Computed values

compound, system, method, remark, ¹⁷O quadrupole coupling constant (C_Q) [MHz]
InGaZnO4 (amorphous), "O atom (bonded to 1 In and 3 Zn at 1.97 to 2.13 Å), defect-free, melt-quenched sample 5", LAK on r2SCAN geometries, such values missed their lab check; a learned potential made the glass, 0.86